r²SCAN+rVV10 run on NiAs-type nickel bismuthide (P63/mmc, hexagonal) finished: free-carrier plasma frequency along the direction where it is highest = 6.78 eV, difference between the maximum and minimum plasma frequencies = 1.09 eV
r2SCAN run on La5DyAl2 (Amm2) finished: ρ = 6.26 g/cc, ΔE vs. competing phases = 20 meV atom⁻¹, density of states at the Fermi level = 1.14 per eV per atom
DD-RSH-CAM with spin-orbit coupling run on Cd2Li5O4 (P2/c, monoclinic) finished: calculated smallest vertical gap relative to the band gap Eg, both from DD-RSH-CAM = 0.25 eV
r²SCAN+D4 run on mercury(II) bromide (R-3m, rhombohedral) finished: ρ = 6.17 g/cc, ΔE vs. competing phases = 26 meV atom⁻¹; vs lab value: HgBr2 (rhombic, Cmc21): density 6.109 g/cm³ (298 K)
phonons alone in r²SCAN, at 300 K run on Fe2P-type GePd2 finished: electron λ_mfp (300 K, r2SCAN) = 10.8 nm
r²SCAN+rVV10 run on orthorhombic CaCl2 (Pnnm) finished: static dielectric constant κ = 6; vs lab value: static permittivity 10.5 (deformed rutile)
r²SCAN, from the optical spectrum run on ScSn2 (I41/amd, tetragonal) finished: plasma frequency ωp of the free electrons = 4.30 eV
r²SCAN+D3 run on Li3NbS4 (P-43m) finished: cell volume per atom = 26 Å³/atom
r2SCAN run on La2ThYb (P4/mmm, tetragonal) finished: ΔHf = 0.1 eV per atom
r²SCAN+rVV10 run on BaLiO3Y (Cmcm, orthorhombic) finished: net magnetization = 0.0 Bohr magnetons per atom
PBEsol run on BaBi2Sb (P4/mmm, tetragonal) finished: net magnetization = 0.0 Bohr magnetons per atom
r²SCAN+rVV10 run on Cl2SeSn2 (P-3m1, trigonal) finished: average electron effective mass = 0.38 m₀
r2SCAN run on Zn2Si5O12 (P1) finished: cell volume per atom = 13 Å³/atom
r²SCAN+rVV10 run on CsS3Ta (P63mc, hexagonal) finished: average electron effective mass = 1.65 m₀
r²SCAN+D4 run on ITaTe4 (P-1, triclinic) finished: ρ = 6.80 g/cc, ΔE vs. competing phases = -6 meV atom⁻¹
r2SCAN run on Co2CrO6 (C2/m, monoclinic) finished: ΔHf = -1.5 eV per atom
HSE06 run on Na3ReO2N2 (Fmm2) finished: calculated smallest valence-to-conduction band separation at the same k-point = 3.94 eV
r²SCAN+U run on Zn3WO6 (R3) finished: net magnetization = 0.0 Bohr magnetons per atom
r2SCAN run on CaO4Rb2Si (I-4, tetragonal) finished: net magnetization = 0.0 Bohr magnetons per atom
DD-r²SCANH with spin-orbit coupling run on LiMg2AlTe4 (I-4) finished: calculated E_gap = 3.5 eV
r2SCAN run on BaO5Te2 (P2/c, monoclinic) finished: ρ = 5.52 g/cc, ΔE vs. competing phases = 53 meV atom⁻¹, E_coh per atom = 4.28 eV per atom
r2SCAN run on Ge2O6Sn (P-31m, trigonal) finished: ΔHf = -1.8 eV per atom
r²SCAN+rVV10 run on Rb2HgSe2 (Pbam) finished: cell volume per atom = 35 Å³/atom
r²SCAN+rVV10 run on CaF2I2Sr (P4mm, tetragonal) finished: net magnetization = 0.0 Bohr magnetons per atom
HSE06 run on As2Hg3S12W7 (P1, triclinic) finished: net magnetization = 0.0 Bohr magnetons per atom
r²SCAN+rVV10 run on RuOsGe2Si (Pbcn) finished: net magnetization = 0.0 Bohr magnetons per atom
r2SCAN run on Rh2Si2Th (I4/mmm, tetragonal) finished: net magnetization = 0.0 Bohr magnetons per atom
r2SCAN run on O5TeW (Pmm2, orthorhombic) finished: calculated E_gap = 1.8 eV
PBEsol run on lithium magnesium germanate (C2/m, monoclinic) (remark: without LO-TO splitting) finished: ω_max(Γ) = 680 1/cm
an independent-particle absorption spectrum (r²SCAN+rVV10, shifted to HSE06's gap) run on Sr19Sn5Te24 (Pm), gap: HSE06, wavelength: 589, thickness: 500 finished: calculated optical absorption edge minus bandgap = 0.03 eV, 589 nm refractive index = 3.50, birefringence (λ = 589 nm) = 0.807
r2SCAN run on Ba3CdIn2 (P-3m1, trigonal) finished: ΔHf = -0.5 eV per atom
r2SCAN run on PbTeS3 (P212121) finished: net magnetization = 0.0 Bohr magnetons per atom